{"formula": "SnO", "case": "In substituting for Sn in a sheet, 5.56% In", "xc": "GGA-PBEsol", "geometric thickness (center to center of the outermost atoms) [Å]": 2.384, "average bond length at the dopant site (4 nearest neighbors) [Å]": 2.216, "ΔA_atom/A_atom [%]": 0.497}